We ran r2SCAN on Bi1 Pt2 Te3 (P-3m1) and found that its bulk modulus is 54 GPa.
When N20 Sc4 Ti15 W1 (P4/m) is calculated with r2SCAN, the bulk modulus is 281 GPa.